compound, symmetry, system, method, remark, result
AgBiZnO4, Imma, electrons, r2SCAN with spin–orbit coupling, "The undoped crystal's own electrons and holes change the coefficient by 10 μV/K or more up to 10²⁰ per cm³ at 300 K, up to 10²⁰ at 600 K and up to 10²⁰ at 900 K, and the second set's often at heavier doping and lower temperature too. Those values hang on the overlap, and on giving electrons and holes the same relaxation time. r2SCAN can close a real gap. HSE06 gives these bands a gap of 0.37 eV", maximum power factor per unit relaxation time (PF/τ) at 300 K 2.4 ×10¹⁰ W/(m K² s); maximum power factor per unit relaxation time (PF/τ) at 600 K 6.5 ×10¹⁰ W/(m K² s); maximum power factor per unit relaxation time (PF/τ) at 900 K 11 ×10¹⁰ W/(m K² s)
Er2Cs3Br9, "R-3c, No. 167", T/K = 300, r2SCAN+rVV10, -, cutoff frequency for 50% of the phonon heat transport in 100 nm grains 24 1/cm; cutoff frequency for 90% of the phonon heat transport in 100 nm grains 144 1/cm
ThSO6H2, "Pnma, No. 62", -, r2SCAN, -, ω_max 3738 1/cm; maximum longitudinal phonon frequency at the Gamma point 3738 1/cm; ⟨ω_ph⟩ 676 1/cm; Debye temperature from the first moment of the phonon density of states 1297 K; maximum phonon gap width Δω_max 2489 1/cm; phonon zero-point energy E_ZP 125.7 meV per atom
brownmillerite (tetracalcium aluminoferrite), -, -, r2SCAN+U, -, total magnetic moment per atom 0.00 μ_B/atom